{"formula": "Cu (copper)", "xc": "PBE+SOC", "density of states within about 0.2 eV of the Fermi level [states/eV per atom]": 0.311, "mean Fermi velocity [10⁵ m/s]": 10.79}
{"formula": "Hg2SbBr", "sg": "P3m1", "xc": "PBE+SOC", "density of states within about 0.2 eV of the Fermi level [states/eV per atom]": 0.316, "mean Fermi velocity [10⁵ m/s]": 6.580}
{"formula": "zinc-blende TaN", "sg": "F-43m", "xc": "DFT (PBEsol)", "density of states within about 0.2 eV of the Fermi level [states/eV per atom]": 0.614, "mean Fermi velocity [10⁵ m/s]": 3.974}
{"formula": "AuSb2GaSe5", "sg": "P3m1", "xc": "PW91", "density of states within about 0.2 eV of the Fermi level [states/eV per atom]": 0.214}
{"formula": "L12 TiZn3", "sg": "Pm-3m", "xc": "DFT-LDA", "density of states within about 0.2 eV of the Fermi level [states/eV per atom]": 0.774, "mean Fermi velocity [10⁵ m/s]": 3.622}
{"formula": "RuWO5", "sg": "I4mm", "case": "at 3 GPa", "xc": "DFT (PBEsol)", "density of states within about 0.2 eV of the Fermi level [states/eV per atom]": 0.589, "spin polarisation near the Fermi level [%]": -10.08, "largest spin moment on one atom [μB]": 0.324}
{"formula": "WMoP2I2", "sg": "P-6m2", "case": "pressure: 2 GPa", "xc": "PBE+D3(BJ)", "density of states within about 0.2 eV of the Fermi level [states/eV per atom]": 0.529}
{"formula": "Pb2FeNbO6", "sg": "P4/mmm", "xc": "LDA (VWN)", "density of states within about 0.2 eV of the Fermi level [states/eV per atom]": 0.328, "spin polarisation near the Fermi level [%]": -48.21, "largest spin moment on one atom [μB]": 2.746, "lab value": "PbFe0.5Nb0.5O3 (alloy, rhombohedral perovskite, R3): ordered moment 0.8 μB (polycrystal, for Fe, 77 K, neutron diffraction)"}